An O atom (neighbours Zn at 1.98 Å (which has 4 O), In at 2.13 Å (6 O), Ga at 2.18 Å (5 O), In at 2.20 Å (6 O)) in amorphous InGaZnO4 generated with a cooling rate of 3 K/ps (quenched, defect-free, sample ID 1, 1 eV broadening applied, energy calibrant: measured ZnO peak) was studied in r2SCAN with half a core hole (remark: such values missed their lab check; a learned potential made the glass), where its O K-edge absorption onset at a cross section of 0.25 Mb equals 532.03 eV, its absorption-weighted mean photon energy ⟨E⟩ at the O K edge from 528 to 548 eV equals 538.50 eV, its energy position of peak 1 of 2 in the O K-edge X-ray absorption near-edge structure equals 533.9 eV and its energy of the 2nd of 2 peaks in the O K-edge XANES equals 539.2 eV.